Relaxed structures from a DFT study of Si on P's site at the P core of the Lomer edge dislocation in InP (F-43m)

They can include metastable forms and reference structures, such as a clean host or a free molecule. Learned potentials proposed many of the starting structures, and made any amorphous part.

The defect in the dipole's cell (In280P279Si, charge +1, net moment 2 μB), relaxed in r2SCAN:
560
Lattice="20.6708 -20.9767 -2.0937 20.6722 20.9767 2.0832 0 0 16.707" pbc="T T T"
In 20.7 -18.757 -0.008
P 22.865 -17.253 -0.007
P 18.729 -17.207 -0.008
In 21.264 -12.77 -0.006
In 25.399 -12.797 -0.007
In 17.216 -12.66 -0.007
In 13.134 -12.469 -0.009
P 23.349 -11.259 -0.007
P 27.553 -11.338 -0.008
P 19.281 -11.198 -0.006
P 11.023 -11.11 -0.004
P 15.236 -11.114 -0.005
In 8.941 -6.948 -0.004
In 13.103 -6.948 -0.005
In 17.195 -6.837 -0.006
In 21.206 -6.741 -0.007
In 25.361 -6.728 -0.008
In 29.586 -6.64 -0.009
In 33.806 -6.642 -0.01
P 11.022 -5.57 -0.004
P 6.94 -5.439 -0.003
P 15.103 -5.438 -0.005
P 19.122 -5.226 -0.006
P 23.234 -5.221 -0.007
P 27.415 -5.168 -0.008
P 35.98 -5.181 -0.01
P 31.695 -5.058 -0.009
In 9.538 -1.362 -0.004
In 12.503 -1.362 -0.004
In 1.574 -0.762 -0.002
In 5.728 -0.833 -0.003
In 16.311 -0.833 -0.005
In 20.46 -0.763 -0.006
In 24.657 -0.732 -0.007
In 34.343 -0.673 -0.01
In 38.696 -0.721 -0.011
In 28.935 -0.625 -0.008
In 33.487 2.719 2.026
P 20.227 -20.205 2.08
In 23.124 -15.777 2.081
In 19.003 -15.746 2.079
P 25.286 -14.311 2.081
P 21.111 -14.246 2.082
P 17.126 -14.076 2.089
In 19.299 -9.754 2.082
In 23.367 -9.756 2.081
In 27.55 -9.786 2.08
In 11.022 -9.713 2.082
In 15.23 -9.716 2.079
P 8.916 -8.347 2.08
P 13.128 -8.347 2.079
P 17.267 -8.252 2.083
P 21.313 -8.216 2.082
P 25.45 -8.249 2.081
P 29.62 -8.198 2.08
In 11.021 -4.206 2.1
In 7.038 -4.023 2.08
In 15.004 -4.023 2.078
In 18.902 -3.765 2.082
In 23.018 -3.736 2.082
In 27.271 -3.653 2.081
In 36.133 -3.678 2.089
In 31.709 -3.507 2.083
P 9.101 -2.618 2.132
P 12.941 -2.617 2.131
P 5.26 -2.269 2.083
P 16.782 -2.268 2.081
P 20.874 -2.216 2.081
P 25.041 -2.204 2.079
P 34.041 -2.16 2.095
P 38.344 -2.208 2.075
P 29.365 -2.111 2.074
In 8.525 2.032 2.093
In 13.515 2.032 2.092
In 4.216 2.196 2.09
In 17.824 2.196 2.087
In 22.007 2.219 2.084
In 26.105 2.256 2.08
In 37.269 2.256 2.057
In 29.927 2.766 2.065
P 11.021 3.234 2.089
P 6.474 3.614 2.082
P 15.568 3.614 2.08
P 19.847 3.724 2.083
P 23.98 3.769 2.082
P 27.811 4.076 2.085
P 35.573 4.085 2.097
P 31.717 4.468 2.093
In 8.944 8.031 2.085
In 13.099 8.03 2.084
In 17.315 8.178 2.084
In 21.453 8.204 2.082
In 25.501 8.318 2.08
In 29.585 8.511 2.076
P 11.022 9.62 2.085
P 15.163 9.637 2.084
P 19.369 9.713 2.083
P 23.435 9.777 2.081
P 27.481 9.862 2.079
In 25.52 14.139 2.08
In 17.36 14.239 2.083
In 21.51 14.234 2.082
P 23.593 15.75 2.081
P 19.483 15.752 2.082
In 20.697 -18.76 4.167
P 22.86 -17.254 4.17
P 18.725 -17.209 4.169
In 21.264 -12.772 4.17
In 25.399 -12.798 4.168
In 17.217 -12.649 4.174
In 13.135 -12.454 4.173
P 23.349 -11.26 4.169
P 27.552 -11.339 4.168
P 19.286 -11.194 4.173
P 11.021 -11.101 4.174
P 15.237 -11.103 4.173
In 8.928 -6.96 4.172
In 13.115 -6.96 4.171
In 17.192 -6.833 4.17
In 21.205 -6.739 4.17
In 25.36 -6.729 4.169
In 29.584 -6.643 4.17
In 33.805 -6.645 4.169
P 11.021 -5.608 4.172
P 6.943 -5.432 4.173
P 15.1 -5.431 4.172
P 19.121 -5.224 4.171
P 23.234 -5.221 4.171
P 27.414 -5.17 4.169
P 35.983 -5.189 4.177
P 31.692 -5.062 4.171
In 9.655 -1.178 4.173
In 12.386 -1.177 4.173
In 1.557 -0.761 4.174
In 5.71 -0.836 4.174
In 16.33 -0.835 4.171
In 20.482 -0.761 4.17
In 24.694 -0.731 4.166
In 38.686 -0.731 4.16
In 28.988 -0.64 4.164
In 34.396 -0.642 4.154
P 7.927 0.631 4.173
P 14.115 0.632 4.172
P 3.751 0.746 4.174
P 18.29 0.747 4.171
P 22.484 0.772 4.169
P 26.704 0.831 4.167
P 36.68 0.832 4.157
P 30.587 1.385 4.164
P 32.82 1.397 4.182
In 11.021 4.841 4.173
In 6.662 5.111 4.174
In 15.38 5.111 4.172
In 19.589 5.199 4.171
In 23.71 5.231 4.17
In 27.695 5.505 4.168
In 35.697 5.509 4.17
In 31.692 5.824 4.162
P 8.919 6.46 4.173
P 13.123 6.459 4.173
P 17.427 6.664 4.172
P 21.603 6.729 4.171
P 25.593 6.894 4.171
P 29.586 7.138 4.173
P 33.8 7.137 4.172
In 11.023 11.185 4.173
In 15.167 11.189 4.173
In 19.352 11.215 4.172
In 23.418 11.221 4.17
In 27.487 11.261 4.164
P 17.27 12.72 4.173
P 25.449 12.724 4.169
P 13.096 12.777 4.173
P 21.404 12.757 4.171
In 19.697 17.24 4.17
In 23.812 17.212 4.169
P 21.841 18.76 4.169
In 11.021 -4.207 6.245
P 9.101 -2.618 6.214
P 12.942 -2.618 6.213
In 37.274 2.248 6.246
In 29.924 2.76 6.248
P 20.233 -20.205 6.259
In 23.121 -15.778 6.258
In 19.001 -15.748 6.258
P 25.282 -14.309 6.257
P 21.109 -14.247 6.258
P 17.121 -14.08 6.259
In 19.302 -9.75 6.259
In 23.368 -9.757 6.258
In 27.549 -9.787 6.257
In 11.021 -9.706 6.261
In 15.231 -9.71 6.262
P 8.914 -8.343 6.266
P 13.129 -8.343 6.265
P 17.27 -8.249 6.259
P 21.316 -8.214 6.259
P 25.45 -8.25 6.258
P 29.619 -8.2 6.257
In 7.037 -4.023 6.268
In 15.006 -4.023 6.266
In 18.904 -3.764 6.26
In 23.021 -3.734 6.258
In 27.27 -3.655 6.256
In 36.12 -3.66 6.254
In 31.701 -3.506 6.256
P 5.258 -2.269 6.264
P 16.784 -2.269 6.262
P 20.877 -2.215 6.259
P 25.046 -2.202 6.257
P 38.34 -2.203 6.253
P 29.37 -2.113 6.256
P 34.023 -2.114 6.254
In 8.524 2.031 6.255
In 13.517 2.031 6.253
In 4.213 2.195 6.26
In 17.828 2.194 6.256
In 22.013 2.216 6.257
In 26.111 2.249 6.255
In 33.469 2.76 6.259
P 11.021 3.232 6.257
P 6.471 3.613 6.266
P 15.57 3.612 6.264
P 19.852 3.722 6.259
P 23.987 3.765 6.258
P 27.813 4.072 6.256
P 35.577 4.076 6.258
P 31.695 4.479 6.256
In 8.944 8.03 6.262
In 13.099 8.029 6.261
In 17.316 8.177 6.259
In 21.453 8.203 6.259
In 25.503 8.323 6.258
In 29.581 8.524 6.258
P 11.022 9.619 6.261
P 15.163 9.636 6.261
P 19.369 9.712 6.26
P 23.433 9.777 6.259
P 27.478 9.874 6.258
In 25.524 14.144 6.257
In 17.364 14.235 6.266
In 21.512 14.235 6.259
P 19.483 15.753 6.26
P 23.594 15.751 6.258
In 20.697 -18.76 8.35
P 22.86 -17.254 8.347
P 18.725 -17.209 8.349
In 21.263 -12.772 8.347
In 25.399 -12.799 8.346
In 17.22 -12.652 8.346
In 13.134 -12.455 8.348
P 23.348 -11.26 8.346
P 27.552 -11.34 8.345
P 19.286 -11.194 8.346
P 11.022 -11.102 8.348
P 15.239 -11.108 8.347
In 17.196 -6.836 8.349
In 21.208 -6.739 8.348
In 25.362 -6.729 8.346
In 29.585 -6.643 8.345
In 33.805 -6.645 8.344
P 15.104 -5.437 8.349
P 19.124 -5.225 8.348
P 23.236 -5.219 8.347
P 27.416 -5.169 8.345
P 35.973 -5.174 8.343
P 31.694 -5.059 8.344
In 12.505 -1.364 8.349
In 16.318 -0.833 8.348
In 20.475 -0.762 8.348
In 24.691 -0.731 8.346
In 38.693 -0.732 8.342
In 28.98 -0.643 8.345
In 34.411 -0.646 8.343
P 14.047 0.613 8.349
P 18.277 0.75 8.348
P 22.479 0.771 8.347
P 26.702 0.83 8.346
P 36.685 0.832 8.342
P 30.578 1.384 8.344
P 32.811 1.382 8.344
In 11.021 4.834 8.349
In 15.384 5.117 8.348
In 19.592 5.198 8.347
In 23.715 5.228 8.346
In 27.7 5.502 8.345
In 35.693 5.504 8.343
In 31.694 5.825 8.344
P 8.92 6.458 8.35
P 13.122 6.457 8.349
P 17.432 6.666 8.348
P 21.607 6.727 8.347
P 25.598 6.891 8.345
P 29.588 7.137 8.345
P 33.8 7.136 8.343
In 15.167 11.187 8.35
In 19.352 11.213 8.35
In 23.416 11.222 8.346
In 27.484 11.267 8.348
P 25.445 12.727 8.345
P 21.402 12.758 8.347
In 19.693 17.241 8.347
In 23.81 17.212 8.347
P 21.837 18.761 8.346
In 8.94 -6.946 8.352
In 13.103 -6.946 8.351
P 11.021 -5.57 8.35
P 6.939 -5.438 8.351
In 9.537 -1.363 8.35
In 1.565 -0.762 8.352
In 5.723 -0.833 8.351
P 7.994 0.613 8.35
P 3.764 0.75 8.351
In 6.658 5.118 8.351
In 11.022 11.183 8.35
P 17.27 12.717 8.353
P 13.095 12.774 8.35
P 20.227 -20.204 10.438
In 23.124 -15.778 10.435
In 19.003 -15.746 10.439
P 25.286 -14.312 10.434
P 21.111 -14.246 10.435
P 17.125 -14.076 10.432
In 19.299 -9.755 10.438
In 23.367 -9.757 10.434
In 27.549 -9.787 10.433
In 11.022 -9.713 10.44
In 15.23 -9.716 10.437
P 8.916 -8.347 10.435
P 13.128 -8.347 10.434
P 17.268 -8.252 10.438
P 21.313 -8.216 10.435
P 25.45 -8.25 10.434
P 29.619 -8.201 10.432
In 7.037 -4.022 10.434
In 15.005 -4.022 10.432
In 18.904 -3.764 10.436
In 23.021 -3.734 10.435
In 27.27 -3.655 10.435
In 36.12 -3.66 10.432
In 31.701 -3.506 10.432
P 5.258 -2.269 10.437
P 16.784 -2.268 10.435
P 20.877 -2.215 10.436
P 25.047 -2.202 10.436
P 38.34 -2.203 10.432
P 29.37 -2.113 10.434
P 34.023 -2.114 10.433
In 8.524 2.031 10.446
In 13.517 2.031 10.444
In 4.212 2.195 10.443
In 17.828 2.194 10.439
In 22.014 2.217 10.436
In 26.111 2.25 10.437
In 37.274 2.248 10.439
In 29.924 2.76 10.44
In 33.469 2.76 10.429
P 11.021 3.232 10.442
P 6.471 3.613 10.435
P 15.57 3.612 10.433
P 19.852 3.721 10.436
P 23.988 3.766 10.435
P 27.813 4.072 10.434
P 35.577 4.077 10.429
P 31.695 4.48 10.432
In 8.944 8.028 10.438
In 13.099 8.028 10.437
In 17.316 8.176 10.437
In 21.455 8.201 10.435
In 25.501 8.32 10.433
In 29.581 8.523 10.432
P 11.021 9.617 10.438
P 15.162 9.634 10.437
P 19.37 9.709 10.436
P 23.434 9.777 10.434
P 27.476 9.869 10.433
In 25.519 14.141 10.436
In 17.357 14.244 10.437
In 21.508 14.235 10.436
P 19.48 15.755 10.436
P 23.591 15.751 10.435
In 11.021 -4.206 10.455
P 9.101 -2.618 10.486
P 12.941 -2.617 10.486
In 20.701 -18.757 12.525
P 22.865 -17.253 12.524
P 18.729 -17.208 12.525
In 21.264 -12.771 12.524
In 25.399 -12.798 12.522
In 17.213 -12.658 12.527
In 13.134 -12.467 12.53
P 23.349 -11.259 12.522
P 27.552 -11.339 12.522
P 19.282 -11.199 12.525
P 11.023 -11.108 12.527
P 15.234 -11.109 12.526
In 8.929 -6.962 12.528
In 13.115 -6.962 12.527
In 17.192 -6.834 12.525
In 21.204 -6.74 12.523
In 25.36 -6.729 12.522
In 29.584 -6.643 12.52
In 33.805 -6.645 12.518
P 11.022 -5.609 12.527
P 6.944 -5.433 12.527
P 15.1 -5.432 12.526
P 19.12 -5.225 12.524
P 23.233 -5.221 12.522
P 27.413 -5.17 12.522
P 35.983 -5.189 12.509
P 31.692 -5.062 12.518
In 9.655 -1.177 12.527
In 12.386 -1.176 12.527
In 1.557 -0.76 12.53
In 5.71 -0.835 12.528
In 16.33 -0.835 12.526
In 20.482 -0.761 12.525
In 24.695 -0.731 12.526
In 38.686 -0.731 12.525
In 28.988 -0.64 12.527
In 34.396 -0.642 12.533
P 7.927 0.631 12.527
P 14.115 0.633 12.526
P 3.751 0.747 12.529
P 18.291 0.747 12.525
P 22.484 0.772 12.524
P 26.704 0.831 12.526
P 36.68 0.832 12.528
P 30.587 1.385 12.524
P 32.82 1.397 12.506
In 11.021 4.84 12.526
In 6.662 5.111 12.527
In 15.38 5.11 12.525
In 19.589 5.198 12.524
In 23.711 5.23 12.524
In 27.696 5.505 12.522
In 35.697 5.509 12.518
In 31.692 5.824 12.527
P 8.919 6.459 12.527
P 13.123 6.458 12.526
P 17.427 6.663 12.525
P 21.604 6.728 12.524
P 25.593 6.893 12.521
P 29.586 7.137 12.518
P 33.8 7.137 12.516
In 11.022 11.183 12.525
In 15.167 11.187 12.524
In 19.353 11.213 12.522
In 23.418 11.221 12.523
In 27.487 11.261 12.522
P 17.27 12.716 12.52
P 25.449 12.724 12.524
P 13.095 12.774 12.524
P 21.404 12.757 12.523
In 19.693 17.241 12.525
In 23.809 17.212 12.523
P 21.837 18.761 12.524
P 20.247 -20.206 14.612
In 23.124 -15.776 14.612
In 19.004 -15.744 14.612
P 25.284 -14.307 14.611
P 21.112 -14.244 14.612
P 17.116 -14.086 14.613
In 19.299 -9.755 14.612
In 23.367 -9.757 14.611
In 27.55 -9.786 14.61
In 11.022 -9.715 14.615
In 15.23 -9.717 14.616
P 8.916 -8.348 14.619
P 13.128 -8.348 14.618
P 17.267 -8.253 14.612
P 21.313 -8.217 14.612
P 25.45 -8.249 14.611
P 29.62 -8.198 14.61
In 11.022 -4.206 14.598
In 7.038 -4.024 14.621
In 15.005 -4.023 14.619
In 18.902 -3.765 14.613
In 23.018 -3.737 14.611
In 27.271 -3.653 14.61
In 36.133 -3.678 14.598
In 31.709 -3.507 14.605
P 9.101 -2.617 14.568
P 12.941 -2.617 14.567
P 5.26 -2.269 14.618
P 16.782 -2.268 14.616
P 20.874 -2.216 14.614
P 25.041 -2.204 14.613
P 34.041 -2.16 14.592
P 38.344 -2.208 14.61
P 29.365 -2.111 14.616
In 8.525 2.032 14.608
In 13.515 2.032 14.607
In 4.216 2.196 14.614
In 17.824 2.196 14.609
In 22.007 2.219 14.61
In 26.105 2.256 14.613
In 37.268 2.255 14.628
In 29.927 2.765 14.624
P 11.021 3.234 14.611
P 6.473 3.614 14.62
P 15.568 3.614 14.618
P 19.847 3.724 14.613
P 23.981 3.768 14.612
P 27.811 4.076 14.605
P 35.573 4.084 14.59
P 31.717 4.467 14.596
In 8.944 8.03 14.615
In 13.099 8.029 14.614
In 17.316 8.177 14.612
In 21.453 8.203 14.612
In 25.504 8.32 14.611
In 29.584 8.512 14.614
P 11.022 9.619 14.615
P 15.163 9.636 14.614
P 19.369 9.712 14.612
P 23.435 9.775 14.611
P 27.483 9.867 14.612
In 25.524 14.143 14.611
In 17.364 14.235 14.607
In 21.512 14.235 14.612
P 19.483 15.752 14.612
P 23.595 15.751 14.611
In 33.487 2.718 14.663
P 7.997 0.615 16.704
P 14.043 0.615 16.703
P 3.771 0.75 16.705
P 18.268 0.751 16.701
P 22.456 0.774 16.701
P 26.653 0.826 16.7
P 36.688 0.815 16.696
Si 32.795 1.334 16.698
P 30.507 1.372 16.698
In 11.021 4.835 16.703
In 6.659 5.12 16.704
In 15.383 5.119 16.702
In 19.589 5.2 16.701
In 23.711 5.231 16.7
In 27.698 5.499 16.698
In 35.691 5.484 16.697
In 31.697 5.792 16.698
P 8.921 6.46 16.704
P 13.122 6.459 16.703
P 17.43 6.668 16.702
P 21.604 6.729 16.701
P 25.596 6.891 16.699
P 29.596 7.123 16.698
P 33.798 7.121 16.697
In 11.023 11.185 16.703
In 15.167 11.189 16.702
In 19.351 11.214 16.701
In 23.418 11.22 16.699
In 27.487 11.26 16.701
P 17.27 12.72 16.7
P 25.449 12.723 16.698
P 13.096 12.777 16.702
P 21.403 12.757 16.7
In 19.697 17.24 16.701
In 23.812 17.212 16.701
P 21.841 18.76 16.701
